## GaInTe2 (space group I4/mcm), pressure: 4 GPa, input structure: P4/ncc
DFT-r2SCAN results
ΔH relative to I222: -58.66 meV/atom